{"compound": "InO6SbZn2", "space_group": "#146", "method": "r2SCAN", "formation energy per atom [eV per atom]": -1.68}
{"compound": "P10Si7Sr", "space_group": "#1", "method": "HSE06", "calculated E_gap [eV]": 1.36}
{"compound": "FeLa3MnS7", "space_group": "#173", "method": "Boltzmann equation in r²SCAN", "wave-like tunneling fraction of the lattice thermal conductivity at 300 K from the Boltzmann transport equation with r2SCAN [%]": 15.27, "mean phonon Γ/ω (r2SCAN, 300 K) [%]": 2.6}
{"compound": "NaSbTe2", "space_group": "#166", "method": "r2SCAN", "bulk modulus K [GPa]": 31}